According to PBE+D3(BJ), zirconium(IV) telluride (ZrTe2) (space group P-3m1) (+2% (0001) biaxial strain) has an ε_zz (z normal to the (0001) plane) of -0.846 %.
At the DFT (PBE) level, Hf2GeSiTe2 (space group P-4m2) (+2% (001) biaxial strain) (remark: doubtful) shows an average DOS within approximately ±0.2 eV of the Fermi level of 0.208 states/eV per atom.
At the DFT (PBEsol) level, Na4RuIrO6 (space group C2) ([100] axis strained by +1.5%, remaining dimensions unchanged) shows a ⟨d_NN⟩ of 2.108 angstrom, a minimum first-shell distance around Ir of 2.050 angstrom and a maximum distance from Ir to its first-shell neighbors of 2.059 angstrom.
At the DFT (PBEsol) level, CoZn (space group P-6m2) (+2.25% equibiaxial strain in (0001), other strain components zero) shows a magnetic moment of 0.6 μB per atom.
At the DFT (PBEsol) level, Y4Ti3SnO14 (space group R-3m) (+1.5% shear strain between [1-100] and [11-20]) shows a ΔE vs. the undeformed cell of 0.907 meV atom⁻¹ and a shear component of the stress tensor of 1.623 GPa.
According to PBE+D3(BJ), Sn3S5Se (space group P3m1) has a calculated minimum vertical band gap of 1.225 eV.
According to DFT (PBE), Li2ZrMoO6 (space group R3) has a hole conductivity effective mass (directional harmonic mean) of 2.115 m0.
According to PET-MAD-S 1.6 (machine-learned potential), RbAgO (space group I4/mmm) (initialized in the I-4 phase) has an energy per atom referenced to the I4/mmm structure of -1.12 meV atom⁻¹.
At the DFT (LDA) level, In4SbP3 (space group P-43m) (+0.8% biaxial strain in the (001) plane) (remark: without LO-TO splitting) shows a highest phonon wavenumber at q = 0 (without LO–TO splitting) of 301 cm-1.
At the EAM (force field) level, Co3Pt2Ni3 (space group Pm) (remark: without LO-TO splitting) shows a highest phonon wavenumber at q = 0 (without LO–TO splitting) of 298 cm-1.
According to HSE06@PBE, paraelectric caesium dihydrogen phosphate has a calculated minimum vertical band gap of 6.974 eV.
At the DFT (PBEsol) level, V4C2AsCl (space group P-6m2) shows a heat of formation of -0.6 eV atom⁻¹.